First-principles data

gas-phase dissociative ionization e⁻ + GaMe(NH2) → GaMe⁺ + NH2 + 2 e⁻ / B2GP-PLYP-D3(BJ)//ωB97X-D3(BJ) (remark: not checked against measurements) / thermodynamic threshold (T = 0 K): 9.89 eV
H_i defect in amorphous In-Ga oxide, cation ratio In:Ga = 1:1, charge state q = -1, hydroxyl with r(O–In) = 2.12, 2.17 Å and r(H···O) = 2.31 Å to the next O / r2SCAN (remark: a learned potential made the glass; this method's wavenumbers just missed their lab check) / harmonic wavenumber of the O–H stretching mode: 3682 cm-1 / oxygen–hydrogen bond length: 0.969 Å / Bader charge of H: 0.59 e
isolated Na atom on substrate-free 1H-WS2 single layer with a through-thickness S divacancy, one S atom missing from each face at the same lateral site / RPBE on r2SCAN+rVV10 geometries (remark: not checked against measurements) / trans-sheet penetration energy barrier measured from the as-landed position: 7.75 eV
amorphous TiO2 with 4.1×10¹⁴ OH/cm², MoCl5 adsorbed on a full inhibitor layer of acetylacetone (enol) (bound by Hacac + OH* → C5H7O2* + H2O; 2.0 per nm²), 1.46 nm² surface unit cell / transition-state theory on HSE06-D3(BJ)//r2SCAN+rVV10 (remark: not checked against measurements; one patch of a glass that a learned potential made; with estimated vibrations) / Arrhenius activation energy of molecular desorption at 400 °C: 0.99 eV / common logarithm of k_des in s⁻¹ for the molecularly adsorbed species leaving intact at 250 °C: 7.0 / common logarithm of k_des in s⁻¹ for the molecularly adsorbed species leaving intact at 400 °C: 9.1 / common logarithm of k_des in s⁻¹ for the molecularly adsorbed species leaving intact at 550 °C: 10.5
the reaction NH3* → NH2* + H* on Al-terminated θ-CuAl2(001) / harmonic transition-state theory on r2SCAN+rVV10//rev-vdW-DF2 (remark: the same calculation in rev-vdW-DF2 missed its lab check on barriers) / log₁₀ of the forward rate constant kf (s⁻¹) at 200 °C: 4.7 / log₁₀ of the forward rate constant kf (s⁻¹) at 300 °C: 6.1 / log₁₀ of the forward rate constant kf (s⁻¹) at 400 °C: 7.0 / lg(k_rev/s⁻¹) at 300 °C, site-normalised, unit coverages: 0.7 / log10 of the fraction of gas-phase collisions with the surface that lead to reaction at 300 °C: -1.2
aqueous-phase conversion of [Ni(NO3)(H2O)5]⁺ to [Ni(NO3)(OH)(H2O)4] with release of H⁺, ligand, in any protonation state: nitrate / ωB97M-V/SMD//B3LYP-D4 with no outer waters and a literature proton hydration energy (remark: this method missed its lab check; the method's mean absolute error on like measurements is 4.1 log units) / acid dissociation exponent at 25 °C: 11.1 / standard reaction Gibbs energy at 25 °C: 63.2 kJ/mol
clean Ru(0001) surface, reaction C4H9S* + H2 → BuSH + H* at a full inhibitor layer of butanethiol (bound by BuSH → C4H9S* + ½ H2; 5.7 per nm²), A = 1.57 nm², P = 10 Pa / transition-state theory on r2SCAN+rVV10 (remark: this method missed its lab check on layers' densities and losses; a higher saddle may lie on the way; a lower path may exist; the loss may only thin the layer; the saddle may be that of another motion) / lg(r_net / s⁻¹) per site, competing pathways excluded, T = 150 °C: -9.9 / lg(r_net / s⁻¹) per site, competing pathways excluded, T = 250 °C: -6.2 / lg(r_net / s⁻¹) per site, competing pathways excluded, T = 350 °C: -3.9 / lg(r_net / s⁻¹) per site, competing pathways excluded, T = 450 °C: -2.3
Cl transfer from Al(CH3CH(CH2)CH3)3Cl* to the Al/Sc-terminated Al3Sc(111) surface to give Al(CH3CH(CH2)CH3)3* and Cl* / harmonic transition-state theory on rev-vdW-DF2 (remark: this method missed its lab check on barriers; only an estimate, as no saddle converged) / log₁₀ of the forward rate constant kf (s⁻¹) at 200 °C: 10.9 / log₁₀ of the forward rate constant kf (s⁻¹) at 300 °C: 11.3 / log₁₀ of the forward rate constant kf (s⁻¹) at 400 °C: 11.5 / lg(k_rev/s⁻¹) at 300 °C, site-normalised, unit coverages: 7.1
gas-phase ion-pair formation e⁻ + SbH2(NHMe) → SbH2⁻ + NHMe⁺ (rearranged) + e⁻ / PBE0-D3(BJ)//ωB97X-D3(BJ) (remark: not checked against measurements) / thermodynamic threshold (T = 0 K): 7.01 eV
InGaZnO4 [P2/m], vacancy of Ga, Ga and Zn ordered in rows, charge -2, spin 1/2, about Cs symmetry, nucleus: Zn with 4 O at 1.95 to 2.01 Å, 1.97 Å from the atom with the most spin, mean of 2 alike / r2SCAN on HSE06 geometries (remark: this charge is never the stable one; a lower, rearranged state exists; the state is in doubt; the isotropic part lacks core polarization) / isotropic hyperfine coupling constant of ⁶⁷Zn: -19.5 MHz / ⁶⁷Zn anisotropic hyperfine constant b (A∥ = a + 2b): -2.43 MHz
amorphous SiO2 with 4.1×10¹⁴ OH/cm², trichloro(propyl)silane adsorbed, A = 1.45 nm², P = 10 Pa / transition-state theory on optB88-vdW//r2SCAN+rVV10 (remark: not checked against measurements; one patch of a glass that a learned potential made; the slab has a lower form) / log10 of the equilibrium fractional coverage by the intact molecule at 250 °C, ignoring reactions: -4.0
the gas-phase dissociation MoCpCl2⁻ → MoCl2⁻ + Cp / ωB97M-V//ωB97X-D3(BJ) (remark: not checked against measurements) / D(0 K): 3.22 eV
SiGe (F-43m) with 6.25% of the Ge atoms replaced by Tl (1.5×10²¹ cm⁻³), ordered alloy, periodic dopants in charge state q = 0, undoped lattice parameters from r2SCAN / r2SCAN (remark: not checked against measurements) / average linear lattice strain if the cell were allowed to relax: 0.548 % / dopant lattice expansion coefficient β = (Δa/a)/N: 3.74 Å3 / theoretical strain-only band gap change ΔEg on doping: 0.025 eV
cubic rhodium [Fm-3m], substrate-free layer, 1.71 nm thick, parallel to the (100) plane, 9-atomic-layer-thick film / PBEsol + non-self-consistent spin-orbit coupling on rescaled r2SCAN geometries / density of states at the Fermi level: 1.33 states/(eV atom)
hexagonal palladium silicide [P-62m], F in an interstitial position, energetically preferred site, F with 1 neighboring Si, referenced to F2 gas / RPBE on rescaled r2SCAN geometries (remark: not checked against measurements) / solution energy E_sol excluding zero-point energy: -0.87 eV / solution energy E_sol with r²SCAN ZPE: -0.84 eV
gas-phase dissociative ionization e⁻ + InMe(hfac) → In(hfac)⁺ + CH3 + 2 e⁻, hfac: hexafluoroacetylacetonato / ωB97M-V//ωB97X-D3(BJ) (remark: not checked against measurements) / thermodynamic threshold (T = 0 K): 9.58 eV
unsupported (010) nanosheet comprising 6 cationic layers of m-HfO2 (P21/c), H2O coverage of 2 per 26 Å² on each side / r2SCAN+rVV10 (remark: the same calculation in HSE06 missed its lab check; sensitive to the arrangement of H; the k-mesh can miss a band edge) / ionisation energy I from bulk Ev (mean of top and bottom faces): 5.96 eV
near-interface O vacancy with incorporated NH in model 2 of the a-SiO2/a-InGaZnO4 stack, 1.3 Å into the a-InGaZnO4 from interface 2 / HSE06 (remark: one site in one model; a metastable level; this method missed its lab check) / thermodynamic transition level ε(+1/0) relative to the valence band maximum of amorphous InGaZnO4: 1.05 eV
t-Hf0.5Zr0.5O2 (110) slab in vacuum (P42/nmc, 6 cation layers), indexed with a = 3.6 Å, b = 3.6 Å, c = 5.2 Å, alternating Hf/Zr layers, coverage of 2 H2O per 26 Å² surface cell on each side / r2SCAN on r2SCAN+rVV10 geometries (remark: not checked against measurements) / polymorph energy of the bulk from which the slab was cut, measured from the monoclinic (P21/c) bulk: 114.1 meV per cation
gaseous SnCl4(NH3)⁺, doublet, cation of: amminetetrachlorotin / ωB97X-D3(BJ) / distance from the Sn centre to the nearest ligand Cl atom: 2.253 Å / maximum centre-to-ligand Sn–Cl distance: 2.506 Å / interatomic distance d(Sn-N): 2.227 Å / Cl-Sn-Cl bond angle (min.): 66 deg / widest Cl–Sn–Cl angle: 122 deg / min ∠Cl-Sn-N: 90 deg
planar-constrained hexagonal h-AlN with 16.7% of the cations replaced by Sc, lattice-matched in plane to wurtzite (0001), biaxially strained by +2%, one SQS supercell (Al40Sc8N48) / HSE06 on r2SCAN+rVV10 geometries (remark: this method missed its lab check) / theoretical band gap Eg (counting any defect levels): 3.24 eV
V_O–S complex near the a-HfO2/a-In3GaZn2O8 interface, 0.1 Å into the a-HfO2 from interface 1 / r2SCAN (remark: one site in one model; a lower structure may be missing; not checked against measurements) / detachment energy of sulfur as a free atom when the Fermi level lies at the conduction band edge of amorphous In3GaZn2O8: 2.43 eV
Hf(NH2)I2(ads) → Hf(NH)I2(ads) + H(ads) on HfN(100) with mixed Hf/N termination / RPBE//rev-vdW-DF2 (remark: the program warned about an electronic state; the barrier may be too low, as DFT didn't follow the whole path) / activation energy from the adsorbed reactant: 0.67 eV
amorphous In-Ga-Zn oxide (In:Ga:Zn = 2:1:2), In atom (with a share of the trapped electrons; neighbours O at 2.10, 2.23, 2.36 and 2.37 Å; nearest metal Zn at 2.81 Å; 5.36 Å from the defect) at interstitial H (charge -1; as a hydroxyl; nearest metals Ga at 2.5 Å, Ga at 2.6 Å, Zn at 2.7 Å, Zn at 2.7 Å and Zn at 3.0 Å) / r2SCAN (remark: such values missed their lab check, which had only other elements; a learned potential made the glass; it may ionize in a larger cell; metals trap two of the electrons, and in HSE06 such forms are almost never as stable as charge +1; includes a lasting rearrangement of the glass) / ¹¹⁵In NMR quadrupolar coupling parameter C_Q: -314 MHz / EFG tensor asymmetry: 0.61
surface reaction Ni(cyclo[CCHCHCHCH])(NO)(ads) → Ni(NO)(ads) + cyclo[CCHCHCHCH](ads) on NiSi2(111) (Si termination) / RPBE//rev-vdW-DF2 / activation energy from the adsorbed reactant: 0.92 eV
amorphous-phase Ga2O3, O atom (neighbours Ga at 1.82 Å (which has 5 O), Ga at 1.91 Å (5 O), Ga at 2.20 Å (6 O)), defect-free quenched model 4 in its rearranged, lower-energy state, convolved with a 1 eV broadening function, energy axis calibrated on the observed ZnO peak / LAK with a full core hole on r2SCAN geometries (remark: not checked against measurements; a learned potential made the glass) / oxygen K-edge photoabsorption cross section at peak 1 of 2: 1.31 Mb / cross section at the 2nd of 2 maxima in the O K-edge NEXAFS: 0.56 Mb
3-hexyne adsorbed on amorphous Al2O3 with 7.2 OH per nm², molecularly adsorbed at 0.45 per nm² / r2SCAN+rVV10 (remark: one small patch, and a learned potential made the glass; the surface is metastable, as it has a lower form; a bond of the surface opens) / adsorption-induced deformation energy of the surface: 0.17 eV / E(adsorbate in adsorbed geometry) − E(relaxed free adsorbate): 0.01 eV / adsorbate-surface interaction energy relative to the deformed fragments: -1.05 eV / E_ads,nl (nonlocal dispersion part of the adsorption energy): -0.40 eV
elementary step NH* + O* → OH* + N* on NiSi(111) with mixed Ni/Si termination / RPBE//rev-vdW-DF2 (remark: not checked against measurements) / surface reaction energy ΔE, each adsorbate in its own cell: 0.54 eV
orthorhombic titanium disilicide [Fddd], substitutional Pd on the Ti site at a stacking fault on the (001) plane, displacement vector 1/4[110], lattice parameters b < a < c / PBEsol on r2SCAN geometries (remark: not checked against measurements) / E_seg at the site nearest the fault plane, negative for binding: -0.232 eV
polar orthorhombic (Pca21) HfO2 with Cd on 9.38% of the cation sites and compensating vacancies on 4.69% of the O sites, stress-free, one quasi-random Hf29Cd3O61 cell, single domain, axis 1 the long one and 3 along the polarization as counted from fluorite / LDA (remark: not checked against measurements) / piezoelectric modulus e33: -1.14 C/m² / piezoelectric modulus e31: -0.48 C/m² / piezoelectric modulus e32: -1.11 C/m² / piezoelectric modulus e15: 0.25 C/m² / piezoelectric modulus e24: 0.60 C/m²
neutral Na atom interacting with a neutral Zn atom in vacuum, lowest electronic state found, relative to the separated-atom limit / scalar-relativistic r2SCAN (remark: not checked against measurements) / E_int at R = 1.6 Å: 5.739 eV / E_int at R = 1.8 Å: 3.122 eV / E_int at R = 2 Å: 1.650 eV / E_int at R = 2.2 Å: 0.795 eV / E_int at R = 2.4 Å: 0.305 eV / E_int at R = 2.6 Å: 0.036 eV
cubic ordered Si0.5Ge0.5 [F-43m], Ge knock-on, [1 0.08 0.09] recoil in a 144-atom cell at 0 K, 4-fold Si coordination, launched 55° from the vector to a bonded neighbour, initial line of flight passing 1.4 Å from the Si atom 4.4 Å ahead / r2SCAN molecular dynamics / maximum displacement of the primary knock-on atom after a recoil of 18.8 eV: 4.31 Å / maximum displacement of the primary knock-on atom after a recoil of 20.6 eV: 5.96 Å